First-principles data

[HSE06] S_Se in free-standing monolayer 2H-MoSe2 (remark: such sites, shapes and spins missed their lab check): net magnetic moment from spin at q = 0 = 0.0 μB, S–Mo bond length to the nearest neighbor (q = 0) = 2.39 Å, S Bader charge, charge state 0 = -0.72 e